At the LAK with a full core hole on r2SCAN geometries level, an O atom (neighbours Ga at 1.86 Å (which has 4 O), Zn at 1.91 Å (4 O), Zn at 2.10 Å (5 O), Ga at 2.29 Å (5 O); 2.37 Å from the defect) at an O vacancy (charge +2; the missing O was bonded to 2 In, 1 Ga and 1 Zn; nearest metals Ga at 2.2 Å, Zn at 2.4 Å, In at 2.4 Å, In at 3.0 Å and Zn at 3.4 Å) in amorphous InGaZnO$_4$ (a-InGaZnO$_4$) (1 eV broadening applied, energy calibrant: measured ZnO peak) (remark: not checked against measurements; a learned potential made the glass) shows a peak cross-section of the O K-edge absorption (1st of 3 peaks) of 1.13 Mb, a peak cross-section of the O K-edge absorption (2nd of 3 peaks) of 0.61 Mb and a peak cross-section of the O K-edge absorption (3rd of 3 peaks) of 0.64 Mb.